{"compound": "L12 TiIr3", "space_group": "Pm-3m", "system": "W substituting for Ti, 1 in 8", "method": "HSE", "remark": "doubtful: it includes the strain energy of another functional's geometry", "substitution energy [eV]": 1.06}